| crystal | case | method | remark | result |
|---|---|---|---|---|
| β-Si3N4(0001) with 6.0 OH and 6.0 NH per nm², carrying the product of O-H* + MoO2(acac)2 → O-MoO2(acac)* + Hacac | reaction MoO2(acac)* + H2 → MoHO(OH)(acac)*, 1.50 nm² of surface per supercell | r²SCAN+rVV10 | the slab has a lower form | Bader charge of the reacting Mo atom at the transition state 2.69 e; Bader charge of the reacting O atom at the transition state -0.90 e |
| α-cristobalite SiO$_2$(101) with 4.9 single Si-OH groups per nm² | reaction O-MoOCl3* + H2O → O-MoCl3(OH)2* (addition across a double bond; following O-H* + MoOCl4 → O-MoOCl3* + HCl; the grafted Mo is bonded to one O of the surface), slab model with a 1.63 nm² lateral cell | r²SCAN+rVV10 | - | Bader charge of the reacting Mo atom at the transition state 2.59 e; Bader charge of the reacting H atom at the transition state 0.64 e |
| pristine Mo(110) | reaction Mo(C6H6)2 → C12H11Mo* + H* (by C-H scission) at a full inhibitor layer of butanethiol (bound by BuSH → C4H9S* + ½ H2; 5.9 per nm²), less one molecule per cell,, 1.54 nm² of surface per supercell | r²SCAN+rVV10 | a spectator ligand has slipped on or left its metal | Bader charge of the reacting Mo atom at the transition state 0.21 e; Bader charge of the reacting C atom at the transition state -0.44 e; Bader charge of the reacting H atom at the transition state -0.10 e |
| AlN(0001), with NH2 on three in four of the top Al atoms and NH3 on the rest, carrying the product of Mo(CO)6 → Mo(CO)5* + CO | reaction Mo(CO)5* + H2 → Mo(CO)4(H2)* + CO, 1.00 nm² cell | r²SCAN+rVV10 | the polar slab has an unscreened field; the saddle may be that of another motion | Bader charge of the reacting Mo atom at the transition state 1.35 e; Bader charge of the reacting C atom at the transition state 1.19 e |
| pristine W(110) | reaction Mo(CO)6 → Mo(CO)5* + CO* at a full inhibitor layer of 1,3-dimethylimidazol-2-ylidene (bound by IMe → C5H7N2* + ½ H2; 3.4 per nm²), 1.48 nm² of surface per supercell | r²SCAN+rVV10 | other bonds change too | Bader charge of the reacting Mo atom at the transition state 1.53 e; Bader charge of the reacting C atom at the transition state 0.80 e |
| pristine Ru(0001) | reaction MoO2Cl2 → MoOCl* + O* + Cl* (in which further bonds part too), 1.01 nm² of surface per supercell | r²SCAN+rVV10 | the saddle may be that of another motion | Bader charge of the reacting Mo atom at the transition state 1.61 e; Bader charge of the reacting O atom at the transition state -0.91 e |
| hydroxylated monoclinic ZrO2(-111), with 4.5 bridging OH per nm², carrying the product of O-H* + MoO2Cl2 → O-MoO2Cl* + HCl | reaction MoO2Cl* + H2 → MoHO2* + HCl, 1.33 nm² of surface per supercell | r²SCAN+rVV10 | the precursor's own reaction is doubtful | Bader charge of the reacting Mo atom at the transition state 2.61 e; Bader charge of the reacting Cl atom at the transition state -0.45 e |
| amorphous Al2O3 with 7.2 OH per nm², carrying the product of MoCl5 → MoCl4* + Cl* (with one of the surface's O pulled off it and onto the Mo in the product's settled form, so that the unit has no bond to the surface) | reaction MoOCl4* + H2 → MoHOCl3* + HCl, 1.11 nm² of surface per supercell | r²SCAN+rVV10 | one patch of a glass that a learned potential made; the precursor's own reaction is doubtful; the slab has a lower form | Bader charge of the reacting Mo atom at the transition state 2.16 e; Bader charge of the reacting Cl atom at the transition state -0.65 e |
| pristine Cu(111) | reaction Mo(NtBu)2(NMe2)2 → Mo(NtBu)(NMe2)2* + NtBu* (Mo(NtBu)2(NMe2)2 = bis(tert-butylimido)bis(dimethylamido)molybdenum), 1.48 nm² of surface per supercell | r²SCAN+rVV10 | - | Bader charge of the reacting Mo atom at the transition state 1.85 e; Bader charge of the reacting N atom at the transition state -1.14 e |
| clean TiN(100) surface | reaction MoOF4 → MoOF3* + F* at a full inhibitor layer of acetylacetone (enol) (bound by Hacac → C5H7O2* + ½ H2; 3.4 per nm²), less one molecule per cell,, 1.78 nm² of surface per supercell | r²SCAN+rVV10 | - | Bader charge of the reacting Mo atom at the transition state 2.10 e; Bader charge of the reacting F atom at the transition state -0.73 e |
| amorphous TiO$_2$ with 4.1 OH per 100 Å² of surface | reaction O-H* + MoF6 → O-MoF5* + HF (with that O pulled off the surface in the product's settled form), 1.46 nm² of surface per supercell | r²SCAN+rVV10 | an unconfirmed saddle; one patch of a glass that a learned potential made | Bader charge of the reacting Mo atom at the transition state 3.10 e; Bader charge of the reacting F atom at the transition state -0.74 e |
| pristine Co(0001) | reaction MoO2Cl2 → MoO2Cl* + Cl* at a full inhibitor layer of acetic acid (bound by AcOH → C2H3O2* + ½ H2; 6.8 per nm²), less one molecule per cell,, 1.47 nm² of surface per supercell | r²SCAN+rVV10 | the inhibitors move aside, over an unknown barrier | Bader charge of the reacting Mo atom at the transition state 2.09 e; Bader charge of the reacting Cl atom at the transition state -0.59 e |
| pristine Pt(111) | reaction MoCl5 → MoCl4* + Cl* at a full inhibitor layer of aniline (bound by aniline → aniline*; 1.8 per nm²), less one molecule per cell,, 1.67 nm² of surface per supercell | r²SCAN+rVV10 | - | Bader charge of the reacting Mo atom at the transition state 1.69 e; Bader charge of the reacting Cl atom at the transition state -0.50 e |